DFT results

- Bi₂Te₃/SnSe₂ van der Waals heterostructure: HSE06 with r²SCAN's spin-orbit shift calculated E_g(bottom layer) 1.45 eV
- PdTe(101̄0) on a FeNi₃(110) substrate: r²SCAN+rVV10 work of separation (WoS) 2.39 J/m², minimum distance across the interface d_min 2.51 Å, ΔΦ (film relative to the substrate) 0.532 eV
- Ta₂Ni(110) on a rhombohedral GeTe(112̄0) substrate: r²SCAN+rVV10 with HSE06 band edges (remark: this method failed a lab check: a barrier's change between two metals on one substrate) Φ_Bn 0.818 eV
- MgAl₂C₂(0001) on a HfS₂(0001) substrate: r²SCAN+rVV10 work of separation (WoS) 0.647 J/m², minimum distance across the interface d_min 2.52 Å, interface dipole potential -1.71 eV
- LuSi on SiGe(110): r2SCAN interface energy E_int 0.882 J/m²
- CaF₂(110) on a GdGaO₃(100) substrate, fit 2: r²SCAN+rVV10 work of separation (WoS) 1.30 J/m², minimum distance across the interface d_min 2.21 Å, interface dipole potential -0.706 eV
- In(101) on a TiW(111) [bcc (111)] substrate: r²SCAN+rVV10 work of separation (WoS) 3.07 J/m², minimum distance across the interface d_min 2.82 Å, ΔΦ (film relative to the substrate) 0.593 eV
- phosphorene on HfNI: r²SCAN+rVV10 with HSE06 band edges (remark: this method failed a lab check: barrier for holes) valence band lineup (bottom layer measured from the top layer) 0.137 eV